Simulation summary

Calculations on Y2NiIrAl (Imm2) with r²SCAN yield an interband ε$_2$ at 3 eV of 11 and an interband ε$_2$ at 5 eV of 7.0.
Calculations on Y$_3$WO$_7$ (Cmcm) with r2SCAN+U yield an electric field gradient (EFG) V$_{zz}$ at tungsten nuclei of -14.6 ×10²¹ V/m² and an EFG asymmetry (W) of 0.52.